Computed values

Formula	System	Functional	Remark	ΔE$_B$(Mg 2p) relative to Mg_B (q = -1) [eV]
c-BN	defect pair of magnesium on the boron site and an interstitial hydrogen atom (Mg$_{\mathrm{B}}$–H$_{\mathrm{i}}$), charge -2, atom: Mg with 1 H at 1.58 Å, 4 N at 1.81 to 1.85 Å and 1 B at 2.26 Å, part of the defect	HSE06 ΔSCF on r²SCAN geometries	such values missed their lab check, which had only other elements; the frozen core may make Mg's shifts 10 to 20% too large	-0.81